When a gallium-site vacancy in GaAlN2 (space group Pmc2_1) (at the allowed chemical potentials that minimize its formation energy) is calculated with r2SCAN with HSE06 band edges, the energy of formation for net charge +3 with the electron chemical potential at the VBM is 5.37 eV, the energy of formation for net charge -2 with the electron chemical potential at the VBM is 11.28 eV and the energy of formation for net charge -3 with the electron chemical potential at the VBM is 14.33 eV.
When a random alloy of GaP0.75As0.25 (space group P63mc) is calculated with r2SCAN meta-GGA, the E_form is -0.49 eV per atom.
When a magnesium-site vacancy in Mg4TeSe2S (space group P-4m2) (Wyckoff position 2g (0, 0.5, 0.15)) is calculated with HSE06 hybrid DFT, the (-/2-) thermodynamic transition level above the valence band edge is 1.69 eV and the (-/2-) thermodynamic transition level below the conduction band edge is 1.17 eV.
When Ni5Zn2Al(001) (space group I4/mmm) (terminated by 2 Zn over 2 Ni) is calculated with r2SCAN meta-GGA, the work function φ is 3.80 eV.
We ran RPA+ on r2SCAN's orbitals on C migration by the interstitial mechanism in HfO2 (monoclinic, charge +4) (remark: this method missed its lab check) and found that its migration energy along the [0 0 1] direction is 0.69 eV.
When L10 NbIr(100) (terminated by Nb over Ir and, on the other side, terminated by Ir over Nb) is calculated with r2SCAN meta-GGA, the average surface energy is 2.85 J/m^2 and the tensile surface stress averaged over both faces and all in-plane directions is 1.4 N/m.
When the (100) surface of Cd4Te3Se (space group Pmm2) (ending in Cd2Te2 over Cd2TeSe and, on the other side, ending in Cd2TeSe over Cd2Te2) is calculated with r2SCAN+rVV10, the average surface energy is 0.38 J/m^2 and the tensile surface stress averaged over both faces and all in-plane directions is 0.3 N/m.
We ran r2SCAN meta-GGA on Zr5Al3C(10-11) (space group P6_3/mcm) (terminated by Zr over C) and found that its work function φ is 3.32 eV.
We ran r2SCAN+rVV10 with HSE06 band edges on Pb on S's site in galena (PbS) (space group Fm-3m) (remark: further charges may be stable) and found that its unpaired-spin count for q = +4 is 0.00, its unpaired-spin count for q = 0 is 2 and its unpaired-spin count for q = -1 is 1.
When the (0001) surface of ScSb3Te6 (space group R-3m) (ending in Te over 3 Te, from the bulk band edges) is calculated with r2SCAN+rVV10, the valence band maximum below the vacuum level is 5.19 eV.
When fluorine at the oxygen position in K4Er3ScO8 (space group R-3m) (Wyck. 18h, x/a = 0.16, y/b = 0.84, z/c = 0.56) is calculated with r2SCAN with HSE06 band edges (remark: further charges may be stable), the unpaired-spin count for q = +1 is 0.00 and the unpaired-spin count for q = 0 is 1.
We ran r2SCAN with HSE06 band edges on aluminum at the titanium position in TiSn9O20 (space group C2/m) (remark: further charges may be stable) and found that its emission linewidth at 300 K for electron capture by the 0 charge state is 0.65 eV.
We ran r2SCAN meta-GGA on a neutral P vacancy in MgSnP2 (space group I-42d) (P-rich) and found that its E_f is 2.14 eV.
We ran r2SCAN meta-GGA on SrGe7P12(11-20) (space group R-3) (terminated by a half-occupied layer of SrGe over P) and found that its surface formation energy is 0.74 J/m^2.
When aluminum at the hafnium position in HfS2 (space group R-3m) is calculated with r2SCAN+rVV10 with HSE06 band edges (remark: further charges may be stable), the emission linewidth at 300 K for electron capture by the 0 charge state is 0.47 eV.
When a magnesium antisite on the cadmium site in MgCd3Te4 (space group I-42m) (Wyckoff position 2b at (0, 0, 0.5), most favourable chemical potential limit for the defect) is calculated with r2SCAN+rVV10 with HSE06 band edges, the formation energy ΔEf with the Fermi level at the center of the bandgap is -0.01 eV.
When CrAsS4(31-3) (space group C2/m) (terminated by S (out of CrAsS4) over CrAsS3 (out of CrAsS4) and CrAsS4, from the bulk band edges) is calculated with r2SCAN+rVV10, the valence band maximum below the vacuum level is 5.76 eV.
We ran r2SCAN meta-GGA on W6Fe6C(111) (space group Fd-3m) (terminated by 3 W over Fe) and found that its work function φ is 4.59 eV.
We ran r2SCAN meta-GGA on CsCl-type TmZn(100) (terminated by Tm over Zn) and found that its work function φ is 3.19 eV.
We ran r2SCAN meta-GGA on YFe2B2(103) (space group I4/mmm) (terminated by Fe over B) and found that its direction-averaged surface stress (tensile positive) is 1.1 N/m.
When Au5Sn(0001) (space group R32) (terminated by 3 Au over Au2Sn) is calculated with r2SCAN meta-GGA, the work function φ is 5.22 eV.
We ran r2SCAN+rVV10 on La6Ge2Te3Se(100) (space group C2/m) (terminated by LaGeTe over La) and found that its work function φ is 3.25 eV.
When PbSe(111) (space group Cmcm) (terminated by PbSe over PbSe) is calculated with r2SCAN+rVV10, the direction-averaged surface stress (tensile positive) is 0.1 N/m.
We ran r2SCAN meta-GGA on the (100) surface of Gd2MoO6 (space group C2/c) (ending in O over O and Gd) and found that its direction-averaged surface stress (tensile positive) is -0.6 N/m.